## Mo(cyclo[CCHCHCHCHCH])(C6H6) adsorbed on Mo(110) precovered with 11.4 O per nm², 1.75 nm² cell
rev-vdW-DF2 results
remark: the layer rearranges into a higher form than its reference, and a lower one may exist; the layer has a lower arrangement that the search missed
shortest Mo-Mo bond length at the adsorbate/surface interface: 2.70 Å
nearest-neighbour C_ads–Mo_surf distance: 2.10 Å
r_max(Mo–C), adsorbate-internal bonds: 2.42 Å
maximum C–C bond distance in the adsorbate: 1.46 Å